With a mean-field microkinetic model on rev-vdW-DF2 (worse than guessing on published processes), we obtain for thermal ALD of Mo on Mo(110) from Mo(CO)6, then (CH3)3CNH2 (doses: 10 Pa for 2 s then 100 Pa for 10 s, with 5 s purges) (remark: this model missed its lab check; the model has no sink for the precursor's carbon, so any that stays limits growth; saturation is unsure, as dense layers rebuild the surface; no growth of Mo, with solid MoC favoured; that may be false, as this functional puts deposition too far uphill) a net Mo gain per ALD cycle at a substrate temperature of 100 °C of 0.074 atoms/nm².